DFT results

formula  case  theory  remark  solution energy with respect to elemental bulk Ir [eV]  dissolution energy with respect to a free Ir atom [eV]
an extra Ir atom in hydrogenated amorphous silicon nitride (SiN:H) with 20% H  charge +1, Fermi level at mid-gap, mean over cells' lowest sites  PBEsol on r²SCAN geometries  not checked against measurements; the glass is a bond-switching model; the glass settled further in some cells  1.90  -6.48